{"compound": "CaIn6Ga", "space_group": "P4/mmm", "method": "SG4", "density of states within about 0.4 eV of the Fermi level [states/eV per atom]": 0.448}